{"formula": "amorphous InGaZnO4 generated with a cooling rate of 3 K/ps", "case": "Zn atom (bonded to 4 O; 3.69 Å from the defect) at an O vacancy (charge +2; the missing O was bonded to 2 In, 1 Ga and 1 Zn; nearest metals In at 2.4 Å, In at 2.5 Å, Zn at 2.5 Å, Ga at 2.9 Å and Ga at 3.4 Å)", "xc": "DFT-r2SCAN", "remark": "not checked against measurements; a learned potential made the glass; without the cell's charged background, about 0.2 eV higher per unit of positive charge; with the core hole its sign may differ", "initial-state Zn 1s binding-energy shift (relative to its element's mean in the defect-free film) [eV]": 0.25, "initial-state Zn 1s binding-energy shift (relative to the same atom without the defect) [eV]": 0.35}